MACE-MPA-0 (machine-learned potential) gives monoclinic W3Ta2Nb (P2/m) a formation enthalpy of -0.06 eV/atom. DFT-r2SCAN gives triclinic ordered PtI0.5Br1.5 (P1) (-3% biaxial strain in the (001) plane, other dimensions held) an E(ε) − E(0) of 5.498 meV per atom and a mean in-plane normal stress in the tension-positive convention of -1.059 GPa.